First-principles data

trigonal TaSiC2 [P3m1, No. 156], Nb-for-Ta substitution (site 1 of 2), 1 in every 8, with +1.5% equibiaxial strain parallel to (0001) in the ordered crystal's frame | GGA-PBE | DOS near E_F (about ±0.4 eV) 0.244 states/eV per atom
AlIn5P2As3Sb [P1] | GGA-PBE | polycrystalline longitudinal sound velocity 4.215 km s⁻¹ | transverse sound velocity v_t of the polycrystalline aggregate 2.337 km s⁻¹ | θ_D from elastic constants 254.0 K